Within PBE0-D3(BJ)//ωB97X-D3(BJ), the gas-phase dissociative ionization e⁻ + GeMe3I → GeMe2I + CH3⁺ + 2 e⁻ (remark: not checked against measurements) is found to have a thermochemical threshold E_th(0 K) of 13.23 eV.